r²SCAN gives W2Re4B3 [Ibam] a ΔH<sub>f</sub> of -0.25 eV atom⁻¹.